r²SCAN run on Rb2Al2Sb2O7 (space group P-3m1), evaluated at temperature T = 600 K finished: median phonon group velocity (heat-carrying modes, κ_max direction) = 2.0 km/s, median τ of heat-carrying phonons along the κ_max direction = 3.8 ps
r2SCAN+SOC run on Ba2BiSbO6 (space group C2/m), conduction electrons finished: Seebeck coefficient S at T = 600 K and doping concentration 1e+18 cm⁻³ = -570 μV/K, Seebeck coefficient S at T = 600 K and doping concentration 1e+19 cm⁻³ = -374 μV/K, Seebeck coefficient S at T = 600 K and doping concentration 1e+20 cm⁻³ = -199 μV/K, Seebeck coefficient S at T = 600 K and doping concentration 1e+21 cm⁻³ = -76 μV/K
r2SCAN and HSE06 run on LiSr3IrO6 (space group C2/c) finished: frequency of the strongest IR mode = 529 cm⁻¹, absolute infrared intensity of the most intense band = 1204 km/mol, total integrated IR intensity = 8150 km/mol, highest polar longitudinal optical phonon frequency = 693 cm⁻¹
r²SCAN run on strontium sulphate (space group P6_422) finished: ω_max = 1216 cm⁻¹, highest long-wavelength LO phonon frequency ω_LO = 1216 cm⁻¹, mean vibrational frequency = 472 cm⁻¹, θ_D (from mean phonon frequency) = 905 K, width of the largest phonon bandgap = 337 cm⁻¹, phonon zero-point energy E_ZP = 87.7 meV/atom
HSE06+SOC run on C12H24CaCl2N6O7 (space group C2), conduction electrons finished: Seebeck coefficient S at T = 600 K and doping concentration 1e+18 cm⁻³ = -769 μV/K, Seebeck coefficient S at T = 600 K and doping concentration 1e+19 cm⁻³ = -570 μV/K, Seebeck coefficient S at T = 600 K and doping concentration 1e+20 cm⁻³ = -372 μV/K, Seebeck coefficient S at T = 600 K and doping concentration 1e+21 cm⁻³ = -173 μV/K
HSE06+SOC run on BaSrGaGeN (space group P21/m) finished: undoped electrical conductivity over relaxation time at 300 K = 0.0028 ×10¹⁸ per Ω m s, undoped electrical conductivity over relaxation time at 600 K = 0.27 ×10¹⁸ per Ω m s, undoped electrical conductivity over relaxation time at 900 K = 1.5 ×10¹⁸ per Ω m s
HSE run on La2InAlO6 (space group P2_1/c) finished: high-frequency relative permittivity = 4.16, optical refractive index = 2.04, optical birefringence = 0.032, electronic zero-frequency reflectivity R(0) = 0.117, electronic dipole polarizability = 15.3 Å³ per formula unit
r²SCAN run on Nb2B3 (space group Cmcm), evaluated at temperature T = 600 K (remark: metallic, and in good metals electrons carry most of the heat; by r2SCAN, their part is 62 W/(m K) at 300 K; the lattice part leaves out scattering by electrons, so may be too high) finished: lattice thermal conductivity = 25 W m⁻¹ K⁻¹, monoisotopic lattice thermal conductivity = 26 W m⁻¹ K⁻¹, lattice thermal conductivity at a grain size of 100 nm = 15 W m⁻¹ K⁻¹, lattice thermal diffusivity (D_lat) = 6.8 mm²/s, ρc_v = 3.68 MJ/(m³ K), heat-capacity-weighted anharmonic linewidth (% of frequency) = 1.1
r²SCAN run on Ti3Pt4Bi2Sb2 (space group I-42m) finished: conduction-band Fröhlich electron–phonon coupling constant = 0.130, polaron binding energy E_pol (electron) = 3.4 meV, electron polaron effective mass = 0.52 mₑ, hole Fröhlich coupling constant = 0.155, hole polaron stabilization energy = 4.0 meV, hole effective mass including the polaron correction = 0.62 mₑ
r²SCAN run on ScAuGe (space group F-43m), at 600 K finished: wavenumber below which modes carry 50% of the heat in a polycrystal with 100 nm grains = 49 cm⁻¹, wavenumber below which modes carry 90% of the heat in a polycrystal with 100 nm grains = 86 cm⁻¹
r²SCAN run on Sr2CuF6 (space group Cmce), evaluated at temperature T = 300 K finished: wavenumber below which modes carry 50% of the heat in a polycrystal with 100 nm grains = 76 cm⁻¹, wavenumber below which modes carry 90% of the heat in a polycrystal with 100 nm grains = 220 cm⁻¹
r2SCAN+SOC run on tin(II) fluoroborate (space group C2/m), conduction electrons finished: Seebeck coefficient S at T = 300 K and doping concentration 1e+18 cm⁻³ = -536 μV/K, Seebeck coefficient S at T = 300 K and doping concentration 1e+19 cm⁻³ = -339 μV/K, Seebeck coefficient S at T = 300 K and doping concentration 1e+20 cm⁻³ = -157 μV/K, Seebeck coefficient S at T = 300 K and doping concentration 1e+21 cm⁻³ = -43 μV/K